First-principles data

orthorhombic NbPd₂ (Immm), r2SCAN-relaxed structure, a < b < c
functional: HSE06 + Boltzmann transport with a constant mean free path
remark: not checked against measurements
[ρ(B) − ρ(0)]/ρ(0) (orbital, B ⊥ J, mean of three axes, Bλ = 100 T nm): 0.46 %
[ρ(B) − ρ(0)]/ρ(0) (orbital, B ⊥ J, mean of three axes, Bλ = 1000 T nm): 16 %
orbital Δρ_∥/ρ_0 averaged over three axes at Bℓ = 100 T·nm: 0.38 %
orbital Δρ_∥/ρ_0 averaged over three axes at Bℓ = 1000 T·nm: 11 %